First-principles data

At the hybrid DFT (HSE06) level, Rb2HgSe2 (rubidium mercury selenide) [Pbam, No. 55] shows a calculated min. direct gap of 2.71 eV.
At the hybrid DFT (HSE06) level, Ba7B4S13 [C2/c, No. 15] shows a calculated min. direct gap of 3.41 eV and a calculated band gap including spin-orbit coupling of 3.38 eV.